First-principles data

Formula & Symmetry & Case & Functional & Remark & Result \\
\hline
Ta4Mo3Ir & Pmmm & (001) surface & r2SCAN & - & adsorption energy E$_{ads}$ of O at the r2SCAN level -2.343 eV \\
RhCuAl2 & Cmme & (110) surface & r2SCAN & - & adsorption energy E$_{ads}$ of O at the r2SCAN level -1.123 eV; r²SCAN adsorption energy of OOH 2.83 eV; r2SCAN adsorption energy of O relative to that of OOH -3.96 eV \\
Hf4C3N & R-3m & (01-18) surface & r2SCAN & - & adsorption energy E$_{ads}$ of O at the r2SCAN level -0.229 eV \\
LiMn3O6 & Cm & (010) surface & r2SCAN & - & adsorption energy E$_{ads}$ of O at the r2SCAN level 1.68 eV; r²SCAN adsorption energy of OOH 3.02 eV; r2SCAN adsorption energy of O relative to that of OOH -1.34 eV \\
MnCo$_{5}$Al$_{4}$ & P4/mmm, No. 123 & (110) surface & r2SCAN & - & adsorption energy E$_{ads}$ of O at the r2SCAN level -0.87 eV; adsorption energy E$_{ads}$ of N at the r2SCAN level -1.36 eV; difference in adsorption energies (N minus O) at the r²SCAN level -0.487 eV \\
Al4Si & I4/m & (121) surface & r2SCAN & - & adsorption energy E$_{ads}$ of O at the r2SCAN level -2.025 eV \\
Co$_{3}$Ir$_{5}$ & C2/c, No. 15 & (20$\bar{1}$) surface & r2SCAN & - & adsorption energy E$_{ads}$ of O at the r2SCAN level -0.052 eV \\
NiIr3 & I4/mmm & (112) surface & r2SCAN & - & adsorption energy E$_{ads}$ of O at the r2SCAN level 0.30 eV; r²SCAN adsorption energy of CO -2.23 eV; r2SCAN adsorption energy of O relative to that of CO 2.536 eV \\
Co12Pt17 & I-43m & (100) surface & r2SCAN & - & adsorption energy E$_{ads}$ of O at the r2SCAN level -0.267 eV \\
ullmannite-type PdSbS & P2$_{1}$3, No. 198 & (100) surface & r2SCAN & - & adsorption energy E$_{ads}$ of O at the r2SCAN level 1.57 eV; r²SCAN adsorption energy of CO -0.36 eV; r2SCAN adsorption energy of O relative to that of CO 1.924 eV \\
Mn2FeB2 & Cmmm & (010) surface, slab: large & r2SCAN & - & adsorption energy E$_{ads}$ of O at the r2SCAN level -1.421 eV \\
Tm3Pd8Sb4 & Fm-3m & - & r2SCAN & −2.29 eV on another face & adsorption energy E$_{ads}$ of O at the r2SCAN level -0.16 eV \\
Fe2Co13 & P-1 & (-113) surface & r2SCAN & - & adsorption energy E$_{ads}$ of O at the r2SCAN level -0.824 eV \\
Fe2Ni & Cmcm & (131) surface & r2SCAN & - & adsorption energy E$_{ads}$ of O at the r2SCAN level -0.959 eV \\
HfTaN & P4/nmm, No. 129 & (110) surface & r2SCAN & - & adsorption energy E$_{ads}$ of O at the r2SCAN level -2.76 eV \\
Fe3Ni3B2 & P21 & (110) surface & r2SCAN & - & adsorption energy E$_{ads}$ of O at the r2SCAN level -1.332 eV \\
Mo2C & P-31m & (11-21) surface & r2SCAN & - & adsorption energy E$_{ads}$ of O at the r2SCAN level -1.97 eV; adsorption energy E$_{ads}$ of N at the r2SCAN level -2.19 eV; difference in adsorption energies (N minus O) at the r²SCAN level -0.221 eV \\
half-Heusler HfCoBi & F-43m & (110) surface & r2SCAN & - & adsorption energy E$_{ads}$ of O at the r2SCAN level -2.412 eV \\
LaScSb & I4/mmm, No. 139 & (001) surface & r2SCAN & - & adsorption energy E$_{ads}$ of O at the r2SCAN level -2.184 eV \\
Mn$_{4}$FeGa & C2/m, No. 12 & (001) surface & r2SCAN & - & adsorption energy E$_{ads}$ of O at the r2SCAN level -1.38 eV; adsorption energy E$_{ads}$ of N at the r2SCAN level -1.61 eV; difference in adsorption energies (N minus O) at the r²SCAN level -0.227 eV \\
RbTiSe$_{2}$ & R$\bar{3}$m, No. 166 & (10$\bar{1}$1) surface, slab: large & r2SCAN & - & adsorption energy E$_{ads}$ of O at the r2SCAN level -1.284 eV; r²SCAN adsorption energy of OOH 2.10 eV; r2SCAN adsorption energy of O relative to that of OOH -3.38 eV \\
1T-PtTe$_{2}$ & - & (0001) surface & r2SCAN & - & adsorption energy E$_{ads}$ of O at the r2SCAN level 2.27 eV; r²SCAN adsorption energy of CO -0.03 eV; r2SCAN adsorption energy of O relative to that of CO 2.295 eV \\
PdTe$_{2}$ & P$\bar{3}$m1, No. 164 & (0001) surface, slab: large & r2SCAN & - & adsorption energy E$_{ads}$ of O at the r2SCAN level 1.929 eV \\
SrCo$_{2}$As$_{2}$ & I4/mmm, No. 139 & (001) surface & r2SCAN & - & adsorption energy E$_{ads}$ of O at the r2SCAN level -0.571 eV \\
PbNbSe$_{2}$ & P6$_{3}$/mmc, No. 194 & (0001) surface & r2SCAN & - & adsorption energy E$_{ads}$ of O at the r2SCAN level 1.088 eV; r²SCAN adsorption energy of OOH 3.49 eV; r2SCAN adsorption energy of O relative to that of OOH -2.40 eV \\
Fe$_{2}$Ga$_{3}$ & P$\bar{3}$m1, No. 164 & (11$\bar{2}$0) surface & r2SCAN & - & adsorption energy E$_{ads}$ of O at the r2SCAN level -0.284 eV \\
NiPd$_{2}$Te$_{2}$ & Ibam, No. 72 & (010) surface & r2SCAN & - & adsorption energy E$_{ads}$ of O at the r2SCAN level 2.48 eV; r²SCAN adsorption energy of CO -0.25 eV; r2SCAN adsorption energy of O relative to that of CO 2.728 eV \\
WAl$_{5}$ & P6$_{3}$22, No. 182 & - & r2SCAN & −2.28 eV on another face & adsorption energy E$_{ads}$ of O at the r2SCAN level -2.074 eV \\
orthorhombic Co$_{2}$Si & - & (013) surface & r2SCAN & - & adsorption energy E$_{ads}$ of O at the r2SCAN level -0.17 eV \\
Mn24Al5 & I-43m & (110) surface & r2SCAN & - & adsorption energy E$_{ads}$ of O at the r2SCAN level -1.74 eV; adsorption energy E$_{ads}$ of C at the r2SCAN level 1.01 eV; difference in adsorption energies (C minus O) at the r²SCAN level 2.75 eV \\
Ni6AlSi & P4/mmm & (112) surface & r2SCAN & - & adsorption energy E$_{ads}$ of O at the r2SCAN level -0.465 eV \\
Cu6ZrO8 & Fm-3m & (110) surface & r2SCAN & - & adsorption energy E$_{ads}$ of O at the r2SCAN level 2.62 eV; r²SCAN adsorption energy of OH 0.57 eV; r2SCAN adsorption energy of O relative to that of OH 2.04 eV \\